Computed values

[r2SCAN+U] MnGe₂O₆ (space group No. 136): saturation magnetisation μ_0M_s = 0.42 T
[r2SCAN+rVV10] Sr₄ZnGa (space group No. 123): saturation magnetisation μ_0M_s = 0.029 T, electron spin polarisation at ε_F = 5 %
[r2SCAN+U] LiCrGe₂O₆ (space group No. 15): saturation magnetisation μ_0M_s = 0.31 T
[r2SCAN] YCo₂SiP (space group No. 107): saturation magnetisation μ_0M_s = 0.21 T, electron spin polarisation at ε_F = 15 %
[r2SCAN] Hf₃FeZn₂ (space group No. 65): saturation magnetisation μ_0M_s = 0.027 T, electron spin polarisation at ε_F = 50 %
[r2SCAN] Sr₂Ca (space group No. 63): saturation magnetisation μ_0M_s = 0.001 T, electron spin polarisation at ε_F = -42 %
[r2SCAN] FeNiPt₂ (space group No. 123): saturation magnetisation μ_0M_s = 1.04 T, electron spin polarisation at ε_F = -68 %
[r2SCAN] Co₃Ni₁₂Ir (space group No. 123): saturation magnetisation μ_0M_s = 1.04 T, electron spin polarisation at ε_F = -71 %
[r2SCAN] Cu₂Mn₃TiS₈ (space group No. 166): saturation magnetisation μ_0M_s = 0.52 T, electron spin polarisation at ε_F = 99 %
[r2SCAN] Y₄GaSb (space group No. 15): saturation magnetisation μ_0M_s = 0.17 T, electron spin polarisation at ε_F = 22 %
[r2SCAN+U+rVV10] CrH₂Cl₆ (space group No. 15): saturation magnetisation μ_0M_s = 0.12 T
[r2SCAN] Sc₂Mn₄Al₃C₃ (space group No. 15): saturation magnetisation μ_0M_s = 0.11 T, electron spin polarisation at ε_F = 12 %